DFT results

compound, symmetry, system, method, volume [Å³ per atom]
ZrMoCN, #164, -, DFT (PBEsol), 11
Co2PtSi6, #164, -, MACE-MPA-0 (machine-learned potential), 14
PdNiGe2, #14, +1.5% biaxial strain in the (001) plane, DFT (PBE), 15
TaZr2NbO8, P-4m2, at 7.5 GPa, PET-OMat-S (machine-learned potential), 11